DFT results

## HCN adsorbed on Al/Cu-terminated η2-CuAl(001) (axes b < c < a)
optB88-vdW//rev-vdW-DF2 results
remark: the same calculation in rev-vdW-DF2 missed its lab check on binding energies
Gibbs free energy change on adsorption (harmonic) at 200 °C and 10 Pa: -0.30 eV
Gibbs free energy change on adsorption (harmonic) at 300 °C and 10 Pa: -0.05 eV
Gibbs free energy change on adsorption (harmonic) at 400 °C and 10 Pa: 0.19 eV

## Ni(Me-amd)2 adsorbed on Al-terminated Ni2Al3(10-11), Me-amd: N,N'-dimethylacetamidinate
r2SCAN+rVV10//rev-vdW-DF2 results
remark: the same calculation in rev-vdW-DF2 missed its lab check on binding energies; some starts fell apart, so it may be short-lived
Gibbs free energy change on adsorption (harmonic) at 200 °C and 10 Pa: -3.88 eV
Gibbs free energy change on adsorption (harmonic) at 300 °C and 10 Pa: -3.52 eV
Gibbs free energy change on adsorption (harmonic) at 400 °C and 10 Pa: -3.16 eV

## C<sub>2</sub>H<sub>4</sub>* on Al/Ru-terminated RuAl(110)
RPBE//rev-vdW-DF2 results
remark: the same calculation in rev-vdW-DF2 missed its lab check on binding energies
Gibbs free energy change on adsorption (harmonic) at 200 °C and 10 Pa: 0.56 eV
Gibbs free energy change on adsorption (harmonic) at 300 °C and 10 Pa: 0.81 eV
Gibbs free energy change on adsorption (harmonic) at 400 °C and 10 Pa: 1.05 eV

## Rh(acac)(cod) adsorbed on Rh(211), acac: acetylacetonate, cod: 1,5-cyclooctadiene
rev-vdW-DF2 results
remark: this method missed its lab check on binding energies
Gibbs free energy change on adsorption (harmonic) at 200 °C and 10 Pa: -2.12 eV
Gibbs free energy change on adsorption (harmonic) at 300 °C and 10 Pa: -1.80 eV
Gibbs free energy change on adsorption (harmonic) at 400 °C and 10 Pa: -1.49 eV

## CH<sub>3</sub>CH(CH<sub>3</sub>)NCHCHNC(CH<sub>2</sub>)CH<sub>3</sub> adsorbed on the (010) surface of NiSi with mixed Ni/Si termination (lattice parameters b < a < c)
RPBE//rev-vdW-DF2 results
remark: the same calculation in rev-vdW-DF2 missed its lab check on binding energies; may include a sideways shift of the top layer, which this method favours
Gibbs free energy change on adsorption (harmonic) at 200 °C and 10 Pa: -0.38 eV
Gibbs free energy change on adsorption (harmonic) at 300 °C and 10 Pa: -0.03 eV
Gibbs free energy change on adsorption (harmonic) at 400 °C and 10 Pa: 0.31 eV

## SiH<sub>3</sub>CH<sub>3</sub>/Mo<sub>5</sub>Si<sub>3</sub>(110) (Si-terminated)
optB88-vdW//rev-vdW-DF2 results
remark: the same calculation in rev-vdW-DF2 missed its lab check on binding energies; some starts fell apart, so it may be short-lived
Gibbs free energy change on adsorption (harmonic) at 200 °C and 10 Pa: 0.06 eV
Gibbs free energy change on adsorption (harmonic) at 300 °C and 10 Pa: 0.31 eV
Gibbs free energy change on adsorption (harmonic) at 400 °C and 10 Pa: 0.56 eV